Calculated properties

Q: What does r2SCAN give for a near-interfacial regular In-O bond in model 2 of the amorphous SiO₂/InGaZnO₄ stack, both layers being amorphous (0.4 Å into the amorphous SiO2 from interface 1, total charge 0, reaction: among the atoms of In-O + H2, a step that breaks H-H and forms In-H and O-H) (remark: one path at one site in one model; a more direct path may be much lower; not checked against measurements)?
A: The forward activation energy is 1.58 eV and the energy of the transition state relative to the final state is 0.23 eV.

Q: What does r2SCAN+rVV10 give for Si dangling bond with two Si and one O back bonds near the Si(001)/HfSiO₄ interface (0.7 Å into the Si from interface 1, the upper (001) face of Si against HfSiO4, total charge 0, reaction: Si• + H2 → Si-H + H) (remark: one path at one site in one model; the released atom ends up bonded, not free; the same calculation in HSE06 missed its lab check)?
A: The forward activation energy is 0.64 eV.